Calculations on AlBrI$_3$ adsorbed on Al-terminated D023-ZrAl$_3$(110) with rev-vdW-DF2 (remark: some starts fell apart, so it may be short-lived) yield a q$_{ads}$ (Bader) of -0.77 e, an adsorption-induced work function shift Δφ for a surface area of 1.47 nm² per adsorbate of 0.47 eV and a largest harmonic frequency of the adsorbed species of 416 cm-1.
With rev-vdW-DF2, we obtain for AlH$_2$ on the Al-terminated (10-11) surface of Ni$_2$Al$_3$ a q$_{ads}$ (Bader) of -0.87 e, an adsorption-induced work function shift Δφ for a surface area of 1.21 nm² per adsorbate of 0.15 eV and a largest harmonic frequency of the adsorbed species of 1320 cm-1.
With rev-vdW-DF2, we obtain for (CH$_3$)$_3$CNH$_2$ on the (0001) surface of ruthenium precovered with 7.9 NH species per nm² (1.02 nm² cell) (remark: the layer rearranges into a higher form than its reference, and a lower one may exist) a q$_{ads}$ (Bader) of 0.07 e, a Δφ on adsorption of -0.39 eV and a largest harmonic frequency of the adsorbed species of 3364 cm-1.
Calculations on the RuH$_2$(PF$_3$)$_3$ adsorbate on the Al/Ru-terminated RuAl(110) facet with rev-vdW-DF2 (remark: some starts fell apart, so it may be short-lived) yield a q$_{ads}$ (Bader) of -1.13 e, an adsorption-induced work function shift Δφ for a surface area of 1.77 nm² per adsorbate of 0.28 eV and a largest harmonic frequency of the adsorbed species of 1256 cm-1.
Calculations on adsorbed CH$_4$ on the silicon-terminated (111) surface of CoSi$_2$ already bearing 5.4 CH$_3$ per square nanometer (1.12 nm² cell) with rev-vdW-DF2 (remark: the surface itself rearranges) yield a q$_{ads}$ (Bader) of -0.01 e, a Δφ on adsorption of -0.04 eV and a largest harmonic frequency of the adsorbed species of 3054 cm-1.
With r²SCAN+rVV10, we obtain for O$_2$ at the mono-H-terminated Ge(111) surface, one H per topmost Ge (coverage 0.80 per nm², intact) (remark: at best metastable, as a reacted form is lower in r2SCAN+rVV10) an adsorbate net charge from Bader analysis of -0.01 e, an E$_{vac}$(after adsorption) − E$_{vac}$(before adsorption) of -0.01 eV and a modulus of the adsorbate's Hirshfeld-projected spin magnetic moment of 1.99 μ_B.
Calculations on CH$_3$ adsorbed on the Rh(211) surface with 1.7 preadsorbed acetylacetonate ligands per nm² (1.78 nm² cell, acac: acetylacetonate) with rev-vdW-DF2 yield a q$_{ads}$ (Bader) of -0.18 e, a Δφ on adsorption of -0.07 eV and a largest harmonic frequency of the adsorbed species of 3009 cm-1.
With rev-vdW-DF2, we obtain for Ir(acac)3 adsorbed on Ir(111) precovered with 3.7 CO per nm² (1.61 nm² cell, acac: acetylacetonate) a q$_{ads}$ (Bader) of -0.30 e, a Δφ on adsorption of -1.71 eV and a largest harmonic frequency of the adsorbed species of 3114 cm-1.
Calculations on WF$_6$ adsorbed on the hydroxylated (0001) surface of α-Al$_2$O$_3$ carrying 5.1 terminal and 5.1 bridging OH per nm² (coverage 0.73 per nm², intact) with r²SCAN+rVV10 (remark: at best metastable, as a reacted form is lower in r2SCAN+rVV10) yield an adsorbate net charge from Bader analysis of -0.28 e and an E$_{vac}$(after adsorption) − E$_{vac}$(before adsorption) of 0.19 eV.
Calculations on NH$_2$NH on Br-precovered Mo(321) (6.3 Br/nm²) (1.11 nm² cell) with rev-vdW-DF2 yield a q$_{ads}$ (Bader) of -0.44 e, a Δφ on adsorption of -0.30 eV and a largest harmonic frequency of the adsorbed species of 3305 cm-1.
With r²SCAN+rVV10, we obtain for C$_2$H$_6$ adsorbed on amorphous HfO$_2$ (F: 6.7 nm⁻²) (coverage 0.84 per nm², intact) (remark: one small patch, and a learned potential made the glass; the surface is metastable, as it has a lower form) an adsorbate net charge from Bader analysis of 0.01 e and an E$_{vac}$(after adsorption) − E$_{vac}$(before adsorption) of -0.26 eV.
Calculations on BCl$_3$(ads) on bare monoclinic-phase ZrO$_2$(001) (coverage 0.93 per nm², intact) with r²SCAN+rVV10 (remark: the surface is metastable, as it has a lower form; at best metastable, as a reacted form is lower in r2SCAN+rVV10; a bond of the surface opens) yield an adsorbate net charge from Bader analysis of 0.07 e and an E$_{vac}$(after adsorption) − E$_{vac}$(before adsorption) of 0.41 eV.